DFT results

At the HSE06 hybrid DFT level, Sr2PrSbO6 (No. 14) (remark: 4f levels left out) shows a calculated least direct gap of 5.72 eV and a calculated band gap with spin-orbit coupling of 5.52 eV.
According to r2SCAN meta-GGA, NbMo (Pm-3m) has a formation energy of -0.1 eV/atom.
According to HSE06 hybrid DFT, CaSc2S4 (Pnma) has a calculated band gap of 2.3 eV.
According to r2SCAN meta-GGA, ZnBe3Se4 (No. 215) has a formation energy of -0.9 eV/atom.
According to r2SCAN meta-GGA, Mn3N (No. 182) has a density of 6.29 g/cm³, an energy above competing phases of 45 meV/atom, a cohesive energy of 3.95 eV/atom and a states at Fermi level of 0.46 per eV per atom.
At the r2SCAN meta-GGA level, Y6C3Te2 (C2/m) shows a volume of 23 Å³/atom.
At the r2SCAN meta-GGA level, a (301) slab of Mo2MnB2 (No. 127) shows a surface energy of 3.2 J/m2.
According to r2SCAN meta-GGA, antiperovskite Mg3AsN (Pm-3m) has a formation energy of -0.9 eV/atom.
At the r2SCAN meta-GGA level, a (105) slab of lanthanum aluminum germanide (No. 109) shows a surface energy of 1.0 J/m2.
According to r2SCAN meta-GGA, K2Zn3SiAs4 (Ibam) (temperature: 300) has a lattice thermal conductivity in its best direction at 300 K by the Boltzmann equation in r2SCAN of 2.00 W/(m K), a mean lattice thermal conductivity with one isotope of each element at 300 K by the Boltzmann equation in r2SCAN of 1.57 W/(m K), a share of the heat-carrying phonons' scattering that is by four-phonon collisions at 300 K by the Boltzmann equation in r2SCAN of 11.8 %, a free path beyond which half of the heat is carried at 300 K by the Boltzmann equation in r2SCAN of 13.4 nm, a lattice thermal conductivity along a at 300 K by the Boltzmann equation in r2SCAN of 2.00 W/(m K) and a lattice thermal conductivity along b at 300 K by the Boltzmann equation in r2SCAN of 1.99 W/(m K).
At the G0W0 from r2SCAN level, ordered YTe0.25Se0.75 (No. 194) shows a lifetime of electrons at 2 eV by G0W0 of 4.4 fs, an inelastic mean free path of electrons at 2 eV by G0W0 of 1.7 nm, an inelastic mean free path of electrons at 5 eV by G0W0 of 0.4 nm, a lifetime of holes at 2 eV by G0W0 of 3.5 fs and an inelastic mean free path of holes at 2 eV by G0W0 of 1.1 nm.
According to r2SCAN, with independent particles, NbW2B4 (No. 71) has a film's extinction coefficient k at 365 nm of 2.43 and a film's refractive index n at 365 nm of 2.15.